DFT results

Within r2SCAN meta-GGA, a neutral interstitial copper atom (Cu_i) in Ga2AlBAs4 [Cm] (supercell size: 48 atoms) is found to have a largest displacement magnitude among host-lattice atoms of 0.676 angstrom.
A neutral interstitial nitrogen atom (N_i) in intermetallic Ta2PtAl3 [R-3m] (supercell size: 24 atoms) was studied in r2SCAN meta-GGA, where its largest displacement magnitude among host-lattice atoms equals 0.242 angstrom.
A neutral S interstitial in La6As2SeS3 [C2/m] (36-atom cell) was studied in r2SCAN meta-GGA, where its largest displacement magnitude among host-lattice atoms equals 2.518 angstrom.
A neutral interstitial oxygen atom (O_i) in cobalt gold telluride Co2AuTe4 [I4_1/amd] (supercell size: 28 atoms) was studied in r2SCAN meta-GGA, where its largest displacement magnitude among host-lattice atoms equals 0.610 angstrom.
Within HSE06 hybrid DFT, the neutral vanadium self-interstitial in RbVP2S7 [C2] (supercell size: 33 atoms) (remark: doubtful: a label or description may not fit the structure that was computed) is found to have a largest displacement magnitude among host-lattice atoms of 2.988 angstrom.
The neutral rhodium self-interstitial (Rh_i) in barium rhodium bismuth oxide BaRhBiO6 [P312] (supercell size: 27 atoms) was studied in r2SCAN meta-GGA, where its largest displacement magnitude among host-lattice atoms equals 0.358 angstrom.
The neutral silver self-interstitial (Ag_i) in intermetallic Pd2AgSn [P4/mmm] (supercell size: 32 atoms) was studied in r2SCAN meta-GGA (remark: doubtful: a label or description may not fit the structure that was computed), where its largest displacement magnitude among host-lattice atoms equals 2.329 angstrom.
Within r2SCAN+rVV10, the neutral antimony self-interstitial (Sb_i) in Ge2SbSe3 [P-1] (supercell size: 36 atoms) is found to have a largest displacement magnitude among host-lattice atoms of 0.240 angstrom.